Calculated properties

| Formula | Symmetry | System | Theory | Mean surface energy [J/m²] | Mean tensile surface stress averaged over directions [N/m] |
|---|---|---|---|---|---|
| La4Os6O19 | No. 197 | (110) slab, top layer O, then La2O3 and, on the other side, top layer Os, then O | r2SCAN meta-GGA | 1.38 | 0.7 |